Simulation summary

Crystal, Functional, Remark, Shortest bond from adsorbate Ir to surface Ir [Å], Shortest bond from adsorbate F to surface Ir [Å], Longest Ir-F bond length within the adsorbate [Å]
IrF₂/Ir(211), rev-vdW-DF2, "some starts fell apart, so it may be short-lived", 2.52, 2.16, 2.14